Q: What does HSE06 hybrid DFT give for O on C's site next to a vacancy of C in C (Fd-3m) (in its lowest form at each charge) (remark: it may have changed its form)?
A: The charge transition level ε(+1/0) relative to the VBM at -2% biaxial strain in the (001) plane, most favorable defect orientation is 1.695 eV.